Computed values

Compound	Case	Theory	Remark	Result
In-Ga-O in the amorphous phase (In:Ga at. ratio 1:2)	O atom (bonded to 2 In and 1 Ga; 2.96 Å from the defect) at interstitial H (charge -1; as a hydroxyl; nearest metals Ga at 2.4 Å, Ga at 2.4 Å, Ga at 2.5 Å, Ga at 2.7 Å and In at 2.9 Å)	HSE06 on r2SCAN geometries	such values missed their lab check; a learned potential made the glass; metals trap two of the electrons, and in HSE06 such forms are almost never as stable as charge +1; includes a lasting rearrangement of the glass	¹⁷O quadrupole coupling constant (C_Q) 5.86 MHz
amorphous indium gallium zinc oxide with an atomic ratio of In:Ga:Zn = 1:2:1	O atom (bonded to 1 Ga and 2 Zn; 2.53 Å from the defect) at interstitial H (charge -1; as H on metal; nearest metals Ga at 1.6 Å, Ga at 1.8 Å, Ga at 2.8 Å, In at 3.0 Å and Ga at 3.2 Å)	LAK on r2SCAN geometries	such values missed their lab check; a learned potential made the glass; usually not the lowest form at this charge	¹⁷O quadrupole coupling constant (C_Q) 5.48 MHz
In-Zn-O in the amorphous phase (In:Zn at. ratio 1:2)	O atom (bonded to 4 In; 2.32 Å from the defect) at interstitial H (charge +1; as a hydroxyl; nearest metals Zn at 2.3 Å, In at 2.5 Å, In at 2.6 Å, In at 2.8 Å and In at 2.9 Å)	DFT-r2SCAN	such values missed their lab check; a learned potential made the glass	¹⁷O quadrupole coupling constant (C_Q) 1.25 MHz; quadrupole asymmetry parameter η 0.89
amorphous indium gallium zinc oxide with an atomic ratio of In:Ga:Zn = 2:1:3	O atom (bonded to 1 In, 1 Ga and 2 Zn at 1.90 to 2.20 Å), defect-free, melt-quenched sample 6	r2SCAN with semicore states	such values missed their lab check; a learned potential made the glass	¹⁷O quadrupole coupling constant (C_Q) 2.39 MHz
amorphous Ga2O3	O atom (bonded to 4 Ga at 1.92 to 2.24 Å), defect-free, melt-quenched sample 5	LAK on r2SCAN geometries	such values missed their lab check; a learned potential made the glass; the sign means little, as η is near 1	¹⁷O quadrupole coupling constant (C_Q) 2.52 MHz
low-density amorphous InGaZnO4 (5.24 g/cm³)	O atom (bonded to 1 Ga and 2 Zn; 2.79 Å from the defect) at an O vacancy (charge 0; the missing O was bonded to 2 Ga and 1 Zn; nearest metals Ga at 1.3 Å, Ga at 1.5 Å, Zn at 3.1 Å, Ga at 3.9 Å and In at 3.9 Å)	DFT-r2SCAN	such values missed their lab check; a learned potential made the glass; the sign means little, as η is near 1	¹⁷O quadrupole coupling constant (C_Q) -4.60 MHz; quadrupole asymmetry parameter η 0.94
In-Zn-O in the amorphous phase (In:Zn at. ratio 5:1)	O atom (bonded to 3 In and 1 Zn at 2.10 to 2.28 Å), defect-free, melt-quenched sample 7	LAK on r2SCAN geometries	such values missed their lab check; a learned potential made the glass	¹⁷O quadrupole coupling constant (C_Q) 1.35 MHz
amorphous Ga-Zn oxide (Ga:Zn = 1:1)	O atom (bonded to 1 Ga and 2 Zn; 3.10 Å from the defect) at an O vacancy (charge +2; the missing O was bonded to 1 Ga and 2 Zn; nearest metals Zn at 1.9 Å, Ga at 2.4 Å, Zn at 2.4 Å, Ga at 2.7 Å and Zn at 2.8 Å)	LAK on r2SCAN geometries	such values missed their lab check; a learned potential made the glass; the sign means little, as η is near 1	¹⁷O quadrupole coupling constant (C_Q) 3.07 MHz
amorphous indium gallium zinc oxide with an atomic ratio of In:Ga:Zn = 10:1:1	O atom (bonded to 2 In and 1 Ga; 2.85 Å from the defect) at an O vacancy holding one H (charge +1; as H on metal; the missing O was bonded to 3 In and 1 Ga; nearest metals Ga at 1.9 Å, In at 2.3 Å, In at 2.5 Å, In at 2.8 Å and In at 3.5 Å)	LAK on r2SCAN geometries	such values missed their lab check; a learned potential made the glass	¹⁷O quadrupole coupling constant (C_Q) 4.54 MHz
amorphous In-Ga oxide (In:Ga = 2:1)	O atom (bonded to 3 In; 2.72 Å from the defect) at interstitial H (charge +1; as a hydroxyl; nearest metals Ga at 2.4 Å, In at 2.6 Å, Ga at 2.7 Å, In at 2.7 Å and Ga at 2.8 Å)	DFT-r2SCAN	such values missed their lab check; a learned potential made the glass	¹⁷O quadrupole coupling constant (C_Q) 2.51 MHz; quadrupole asymmetry parameter η 0.52
amorphous In-Ga oxide (In:Ga = 1:1)	O atom (bonded to 1 In and 2 Ga; 2.76 Å from the defect) at an O vacancy holding two H (charge 0; as two H on metals; the missing O was bonded to 3 In and 1 Ga; nearest metals In at 1.9 Å, In at 2.1 Å, Ga at 2.4 Å, In at 2.5 Å and In at 3.9 Å)	DFT-r2SCAN	such values missed their lab check; a learned potential made the glass	¹⁷O quadrupole coupling constant (C_Q) 4.38 MHz; quadrupole asymmetry parameter η 0.23
amorphous indium gallium zinc oxide with an atomic ratio of In:Ga:Zn = 2:3:1	O atom (neighbours Zn at 1.98 Å (which has 5 O), In at 2.14 Å (6 O), In at 2.22 Å (4 O), In at 2.35 Å (6 O); 3.53 Å from the defect) at an O vacancy (charge 0; the missing O was bonded to 1 In, 1 Ga and 1 Zn; nearest metals In at 1.8 Å, Ga at 2.0 Å, Zn at 2.2 Å, In at 3.3 Å and In at 3.5 Å)	HSE06 on r2SCAN geometries	such values missed their lab check; a learned potential made the glass; includes a lasting rearrangement of the glass	¹⁷O quadrupole coupling constant (C_Q) -2.05 MHz; quadrupole asymmetry parameter η 0.16
amorphous In-Ga oxide (In:Ga = 3:1)	O atom (bonded to 4 In at 2.15 to 2.35 Å), defect-free, quenched sample 5	LAK on r2SCAN geometries	such values missed their lab check; a learned potential made the glass	¹⁷O quadrupole coupling constant (C_Q) 1.90 MHz
amorphous indium gallium zinc oxide with an atomic ratio of In:Ga:Zn = 1:1:4	O atom (bonded to 2 In and 2 Zn; 2.75 Å from the defect) at an O vacancy holding one H (charge -1; as H on metal; the missing O was bonded to 1 Ga and 2 Zn; nearest metals Zn at 1.4 Å, Ga at 1.8 Å, Zn at 2.0 Å, Zn at 3.4 Å and In at 3.6 Å)	LAK on r2SCAN geometries	such values missed their lab check; a learned potential made the glass; it may ionize in a larger cell; metals trap two of the electrons, and in HSE06 such forms are almost never as stable as charge +1	¹⁷O quadrupole coupling constant (C_Q) 1.12 MHz
In-Zn-O in the amorphous phase (In:Zn at. ratio 2:1)	O atom (bonded to 3 In; 3.77 Å from the defect) at an O vacancy (charge +2; the missing O was bonded to 3 In; nearest metals In at 1.9 Å, In at 2.2 Å, In at 2.5 Å, In at 3.0 Å and In at 3.2 Å)	LAK on r2SCAN geometries	such values missed their lab check; a learned potential made the glass	¹⁷O quadrupole coupling constant (C_Q) 5.42 MHz
In-Zn-O in the amorphous phase (In:Zn at. ratio 1:3)	O atom (bonded to 1 In and 3 Zn at 1.92 to 2.43 Å), defect-free, melt-quenched sample 6	r2SCAN with semicore states	such values missed their lab check; a learned potential made the glass	¹⁷O quadrupole coupling constant (C_Q) 3.31 MHz
amorphous indium gallium zinc oxide with an atomic ratio of In:Ga:Zn = 3:1:1	O atom (bonded to 3 In and 1 Zn; 2.63 Å from the defect) at an O vacancy holding two H (charge +2; as one H on metal and a hydroxyl; the missing O was bonded to 4 In; nearest metals In at 2.1 Å, In at 2.5 Å, In at 2.6 Å, In at 3.1 Å and In at 3.7 Å)	LAK on r2SCAN geometries	such values missed their lab check; a learned potential made the glass	¹⁷O quadrupole coupling constant (C_Q) 2.30 MHz
amorphous indium gallium zinc oxide with an atomic ratio of In:Ga:Zn = 3:1:2	O atom (bonded to 3 In and 1 Zn; 2.91 Å from the defect) at an O vacancy holding one H (charge +1; as H on metal; the missing O was bonded to 3 In and 1 Ga; nearest metals Ga at 1.9 Å, In at 2.2 Å, In at 2.3 Å, In at 2.7 Å and Zn at 3.0 Å)	LAK on r2SCAN geometries	such values missed their lab check; a learned potential made the glass	¹⁷O quadrupole coupling constant (C_Q) -2.34 MHz
amorphous In-Zn oxide (In:Zn = 1:1)	O atom (bonded to 2 In and 2 Zn; 3.41 Å from the defect) at an O vacancy with one H 2.2 Å away (charge -1; as H on metal; the missing O was bonded to 2 In and 1 Zn; the metals nearest to the vacant site are Zn at 1.7 Å, In at 1.7 Å, In at 1.9 Å, Zn at 3.1 Å and Zn at 3.5 Å)	DFT-r2SCAN	such values missed their lab check; a learned potential made the glass; it may ionize in a larger cell; metals trap two of the electrons, and in HSE06 such forms are almost never as stable as charge +1	¹⁷O quadrupole coupling constant (C_Q) 1.34 MHz; quadrupole asymmetry parameter η 0.41
Ga-Zn-O in the amorphous phase (Ga:Zn at. ratio 2:1)	O atom (bonded to 2 Ga and 1 Zn; 3.11 Å from the defect) at interstitial H (charge -1; as a hydroxyl; nearest metals Ga at 2.5 Å, Zn at 2.6 Å, Ga at 2.7 Å, Zn at 2.7 Å and Zn at 2.9 Å)	HSE06 on r2SCAN geometries	such values missed their lab check; a learned potential made the glass; metals trap two of the electrons; includes a lasting rearrangement of the glass	¹⁷O quadrupole coupling constant (C_Q) 5.29 MHz
amorphous In-Ga-Zn oxide (In:Ga:Zn = 5:1:6)	O atom (bonded to 2 In and 1 Ga; 3.75 Å from the defect) at an O vacancy with one H 3.3 Å away (charge -1; as H on metal; the missing O was bonded to 2 In and 2 Zn; the metals nearest to the vacant site are In at 1.6 Å, Zn at 1.8 Å, Zn at 2.0 Å, Zn at 2.3 Å and Zn at 3.6 Å)	HSE06 on r2SCAN geometries	such values missed their lab check; a learned potential made the glass; it may ionize in a larger cell; metals trap two of the electrons, and in HSE06 such forms are almost never as stable as charge +1	¹⁷O quadrupole coupling constant (C_Q) -5.81 MHz
amorphous In-Zn oxide (In:Zn = 1:5)	O atom (bonded to 1 In and 3 Zn at 1.96 to 2.35 Å), defect-free, quenched sample 6	r2SCAN with semicore states	such values missed their lab check; a learned potential made the glass	¹⁷O quadrupole coupling constant (C_Q) -1.58 MHz
Ga-Zn-O in the amorphous phase (Ga:Zn at. ratio 1:5)	O atom (bonded to 4 Zn; 2.28 Å from the defect) at an O vacancy (charge 0; the missing O was bonded to 1 Ga and 3 Zn; nearest metals Ga at 1.4 Å, Zn at 1.7 Å, Zn at 2.0 Å, Zn at 2.3 Å and Zn at 3.4 Å)	LAK on r2SCAN geometries	such values missed their lab check; a learned potential made the glass	¹⁷O quadrupole coupling constant (C_Q) 2.61 MHz
amorphous indium gallium zinc oxide with an atomic ratio of In:Ga:Zn = 1:4:1	O atom (bonded to 1 In, 1 Ga and 1 Zn; 2.89 Å from the defect) at an O vacancy (charge 0; the missing O was bonded to 1 In, 1 Ga and 2 Zn; nearest metals Zn at 1.7 Å, In at 1.7 Å, Zn at 1.8 Å, Ga at 2.4 Å and Ga at 3.6 Å)	HSE06 on r2SCAN geometries	such values missed their lab check; a learned potential made the glass	¹⁷O quadrupole coupling constant (C_Q) 4.31 MHz
amorphous indium gallium zinc oxide with an atomic ratio of In:Ga:Zn = 1:3:2	O atom (bonded to 1 In, 2 Ga and 1 Zn; to 1 In, 1 Ga and 1 Zn without the defect; 3.27 Å from the defect) at an O vacancy holding one H (charge +1; as H on metal; the missing O was bonded to 2 Ga and 1 Zn; nearest metals Ga at 1.8 Å, Zn at 2.0 Å, Ga at 2.8 Å, Zn at 3.3 Å and Ga at 3.5 Å)	DFT-r2SCAN	such values missed their lab check; a learned potential made the glass; includes a lasting rearrangement of the glass; the sign means little, as η is near 1	¹⁷O quadrupole coupling constant (C_Q) 2.39 MHz; quadrupole asymmetry parameter η 0.95
amorphous indium gallium zinc oxide with an atomic ratio of In:Ga:Zn = 2:1:1	O atom (bonded to 2 Ga and 1 Zn; to 2 Ga and 2 Zn without the defect; 3.10 Å from the defect) at interstitial H (charge -1; as H on metal; nearest metals In at 1.8 Å, Ga at 1.9 Å, Ga at 2.7 Å, Ga at 3.2 Å and In at 3.2 Å)	LAK on r2SCAN geometries	such values missed their lab check; a learned potential made the glass; the structure isn't a minimum in HSE06; usually not the lowest form at this charge; includes a lasting rearrangement of the glass	¹⁷O quadrupole coupling constant (C_Q) 4.72 MHz
amorphous indium gallium zinc oxide with an atomic ratio of In:Ga:Zn = 1:3:6	O atom (bonded to 1 Ga and 2 Zn; 3.31 Å from the defect) at an O vacancy with one H 4.2 Å away (charge -1; as H on metal; the missing O was bonded to 1 Ga and 3 Zn; the metals nearest to the vacant site are Zn at 1.4 Å, Zn at 1.4 Å, Zn at 1.6 Å, Zn at 3.4 Å and Zn at 3.4 Å)	LAK on r2SCAN geometries	such values missed their lab check; a learned potential made the glass; metals trap two of the electrons, and in HSE06 such forms are almost never as stable as charge +1	¹⁷O quadrupole coupling constant (C_Q) 4.93 MHz
amorphous indium gallium zinc oxide with an atomic ratio of In:Ga:Zn = 1:1:2	O atom (bonded to 2 In and 2 Zn; 3.11 Å from the defect) at interstitial H (charge -1; as a hydroxyl; nearest metals Zn at 2.4 Å, Zn at 2.4 Å, Zn at 2.5 Å, Zn at 2.8 Å and In at 2.9 Å)	DFT-r2SCAN	such values missed their lab check; a learned potential made the glass; it may ionize in a larger cell; metals trap two of the electrons, and in HSE06 such forms are almost never as stable as charge +1; includes a lasting rearrangement of the glass	¹⁷O quadrupole coupling constant (C_Q) 2.02 MHz; quadrupole asymmetry parameter η 0.19
amorphous In-Ga-Zn oxide (In:Ga:Zn = 2:1:2)	O atom (bonded to 1 In, 1 Ga and 1 Zn; 3.00 Å from the defect) at an O vacancy holding two H (charge +2; as one H on metal and a hydroxyl; the missing O was bonded to 1 In, 1 Ga and 1 Zn; nearest metals Ga at 1.7 Å, In at 2.3 Å, Zn at 2.4 Å, In at 3.3 Å and Zn at 3.4 Å)	HSE06 on r2SCAN geometries	such values missed their lab check; a learned potential made the glass	¹⁷O quadrupole coupling constant (C_Q) 4.27 MHz
Ga-Zn-O in the amorphous phase (Ga:Zn at. ratio 5:1)	O atom (bonded to 3 Ga; 2.65 Å from the defect) at an O vacancy (charge 0; the missing O was bonded to 3 Ga; nearest metals Ga at 1.4 Å, Ga at 1.6 Å, Ga at 2.0 Å, Ga at 2.8 Å and Zn at 3.1 Å)	HSE06 on r2SCAN geometries	such values missed their lab check; a learned potential made the glass	¹⁷O quadrupole coupling constant (C_Q) 5.87 MHz
In-Ga-O in the amorphous phase (In:Ga at. ratio 1:5)	O atom (bonded to 3 Ga; 2.83 Å from the defect) at an O vacancy (charge +2; the missing O was bonded to 3 Ga; nearest metals Ga at 1.8 Å, Ga at 1.9 Å, Ga at 3.3 Å, Ga at 3.5 Å and Ga at 3.6 Å)	LAK on r2SCAN geometries	such values missed their lab check; a learned potential made the glass; includes a lasting rearrangement of the glass	¹⁷O quadrupole coupling constant (C_Q) 4.33 MHz